DFT results

crystal & space group & theory & cell volume per atom [A^3/atom] \\
\hline
hexagonal BaNiCuSi & No. 186 & DFT (PBEsol) & 20 \\